Calculated properties

Formula & Space group & Case & Functional & Remark & Result \\
\hline
gaseous [InF]2 & - & - & PBE0-D3(BJ) & - & r(In-F) between the central atom and the ligand 2.203 angstrom; q(In) of the central atom, IAO 0.61 e; q_Bader(In), central atom 0.82 e; distance between the two central atoms 3.532 angstrom \\
monoclinic HfO2 & P21/c & N on O's site next to a vacancy of O, in its lowest form at each charge & DD-r²SCAN & the supercell may bias an open shell's anisotropy; not checked against measurements & slope of the defect formation energy versus biaxial strain in the (001) plane (tensile positive) for charge state 0 10 meV/%; strain coefficient of the formation energy for uniaxial stress along [100], tension positive, charge state q = 0 -12 meV/% \\
CH3COOH + Si(OH)(NH2)2(NHSiH3) → Si(OH)(NH2)2(OC(O)(CH3)) + SiH3(NH2) in water & - & pure water as a continuum only, non-dissociated solutes at 1 mol/L & LC-ωPBE-D3(BJ)/SMD//B3LYP-D4 & checked against only a few measurements & free energy of reaction ΔG_r (T = 25 °C) -21.6 kJ mol⁻¹ \\
bare Ru(0001) vs. methylated a-SiO2 as a SiOCH model (2.8 nm⁻² Si-CH3, 1.4 nm⁻² OH) & - & initial uptake of (1-ethyl-1,4-cyclohexadiene)(ethylbenzene)ruthenium after the inhibitor 3-hexyne (100 Pa; a layer with a one-molecule gap in each cell wherever it stays), p_precursor = 10 Pa & transition-state theory on optB88-vdW//r²SCAN+rVV10 (no better than guessing on published processes) & r2SCAN+rVV10 missed its lab check on sticking probabilities; first steps on ideal surfaces, not a film's selectivity; one patch of a glass that a learned potential made; the limits are for a further step that takes 1 s or no time; the slab may have a lower form; this approach missed its lab check on selectivity; uptake on Ru(0001) is rough; uptake on SiOCH may be too low & lower bound on log10 of the ratio of uptake rates, Ru(0001) to SiOCH, at 150 °C -43.2; lower bound on log10 of the ratio of uptake rates, Ru(0001) to SiOCH, at 250 °C -34.5; lower bound on log10 of the ratio of uptake rates, Ru(0001) to SiOCH, at 350 °C -28.6; log10(uptake rate on Ru(0001) / uptake rate on SiOCH) at 150 °C, upper limit -41.2; log10(uptake rate on Ru(0001) / uptake rate on SiOCH) at 250 °C, upper limit -30.3; log10(uptake rate on Ru(0001) / uptake rate on SiOCH) at 350 °C, upper limit -23.8 \\
reaction Hf(N(CH3)2)2(NH)* → Hf(N(CH3)2)2N* + H* on Hf/N-terminated HfN(100) & - & - & r²SCAN+rVV10//rev-vdW-DF2 & this method puts whole depositions too far uphill; the program warned about an electronic state & ΔE_r (each adsorbed species calculated separately) -0.19 eV \\
Ru & Fm-3m & slip by 1/6[11-2] on (111) & RPBE on r²SCAN geometries & not checked against measurements & unstable SFE with out-of-plane relaxation only 509 mJ/m²; generalised stacking fault energy at complete slip, with relaxation restricted to the normal direction -534 mJ/m² \\
regular C-C bond with added 2 H near the interface of SiO2 on the polar faces of 4H-SiC (model 4) & - & at a depth of 1.1 Å in 4H-SiC, measured from interface 1 between its Si face (0001) and SiO2 & HSE & one site in one model; this method missed its lab check & C-13 Fermi contact hyperfine constant A_iso of the most spin-polarized atom, charge state -1 77.7 MHz \\
reaction Ni(dmap)2* + O* → Ni(CH3N(CH2)CH2CH(CH3)O)(dmap)* + OH* on Ni(111) & - & dmap: 1-dimethylamino-2-propoxide & harmonic transition-state theory on r²SCAN+rVV10//rev-vdW-DF2 & the same calculation in rev-vdW-DF2 missed its lab check on barriers & log10 of the site-normalized forward rate constant in s⁻¹ at unit coverages, 200 °C 1.2; log10 of the site-normalized forward rate constant in s⁻¹ at unit coverages, 300 °C 3.2; log10 of the site-normalized forward rate constant in s⁻¹ at unit coverages, 400 °C 4.7 \\